Crystal  Space group  Theory  Magnetoelastic coupling |b| in PBE [MJ/m³]
Heusler FeCo₂Ge  Fm3̄m  DFT (PBE)  16.30